Computed values

We ran r2SCAN on Zr4Al2CN [P-3m1, trigonal] and found that its ρλ figure of merit along the worst transport axis is 20.9 ×10⁻¹⁶ Ω m².
We ran r2SCAN on Ir2ZnSn [I4/mmm, tetragonal] and found that its ρλ figure of merit along the worst transport axis is 15.5 ×10⁻¹⁶ Ω m².
When La5SnTe4 [I4/m, tetragonal] is calculated with r2SCAN+rVV10, the ρλ figure of merit along the worst transport axis is 23.9 ×10⁻¹⁶ Ω m².
When SrY2Al9 [R-3m, rhombohedral] is calculated with r2SCAN, the ρλ figure of merit along the worst transport axis is 25.5 ×10⁻¹⁶ Ω m².
We ran r2SCAN on Ca4IrZn [C2/c, monoclinic] and found that its ρλ figure of merit along the worst transport axis is 36.7 ×10⁻¹⁶ Ω m².
When Pd6ZnBi [P4/mmm, tetragonal] is calculated with r2SCAN, the ρλ figure of merit along the worst transport axis is 15.6 ×10⁻¹⁶ Ω m².
When Mg7Pd2Zn [P3m1, trigonal] is calculated with r2SCAN, the ρλ figure of merit along the worst transport axis is 14.0 ×10⁻¹⁶ Ω m².
We ran r2SCAN on BaIrAl2 [R3m, rhombohedral] and found that its ρλ figure of merit along the worst transport axis is 82.2 ×10⁻¹⁶ Ω m².
When Sr2RhIrGe2 [Ibam, orthorhombic] is calculated with r2SCAN+rVV10, the ρλ figure of merit along the worst transport axis is 28.6 ×10⁻¹⁶ Ω m².
We ran r2SCAN on Pd4Ag [Immm, orthorhombic] and found that its ρλ figure of merit along the worst transport axis is 12.8 ×10⁻¹⁶ Ω m² and its spin polarization P of the electric current is 23 %.
We ran r2SCAN on Pd2Pt3Sn2 [C2/m, monoclinic] and found that its ρλ figure of merit along the worst transport axis is 15.8 ×10⁻¹⁶ Ω m².
When MgPd2Zn5 [Pbam, orthorhombic] is calculated with r2SCAN, the ρλ figure of merit along the worst transport axis is 9.94 ×10⁻¹⁶ Ω m².
When Sr2Ag4ZnIn3 [P-4m2] is calculated with r2SCAN, the ρλ figure of merit along the worst transport axis is 21.2 ×10⁻¹⁶ Ω m².
When ZrTiMn [Imma, orthorhombic] is calculated with r2SCAN, the ρλ figure of merit along the worst transport axis is 23.5 ×10⁻¹⁶ Ω m² and the spin polarization P of the electric current is 26 %.
We ran r2SCAN on Nb2BC [Cmcm, orthorhombic] and found that its ρλ figure of merit along the worst transport axis is 13.6 ×10⁻¹⁶ Ω m².
When SmRh4B4 [P4_2/nmc, tetragonal] is calculated with r2SCAN, the ρλ figure of merit along the worst transport axis is 20.7 ×10⁻¹⁶ Ω m².
We ran r2SCAN on CoIr3 [C2/m] and found that its ρλ figure of merit along the worst transport axis is 14.6 ×10⁻¹⁶ Ω m².
We ran r2SCAN on LaCo4Ga6 [P-6m2] and found that its ρλ figure of merit along the worst transport axis is 29.9 ×10⁻¹⁶ Ω m².
We ran r2SCAN on Ba3Lu2TcO9 [P-3m1, trigonal] and found that its ρλ figure of merit along the worst transport axis is 996 ×10⁻¹⁶ Ω m² and its spin polarization P of the electric current is 100 %.
We ran r2SCAN on CaLa2Pd4As4 [Pmmm, orthorhombic] and found that its ρλ figure of merit along the worst transport axis is 76.0 ×10⁻¹⁶ Ω m².
When Ba3Pd3In8 [Immm, orthorhombic] is calculated with r2SCAN, the ρλ figure of merit along the worst transport axis is 52.0 ×10⁻¹⁶ Ω m².
When La2Pd4SnP3 [P-4m2] is calculated with r2SCAN, the ρλ figure of merit along the worst transport axis is 60.7 ×10⁻¹⁶ Ω m².
When BaLa2Te3 [P-3m1, trigonal] is calculated with r2SCAN+rVV10, the ρλ figure of merit along the worst transport axis is 59.2 ×10⁻¹⁶ Ω m².
We ran r2SCAN+rVV10 on La5PTe4 [I4/mmm, tetragonal] and found that its ρλ figure of merit along the worst transport axis is 37.6 ×10⁻¹⁶ Ω m².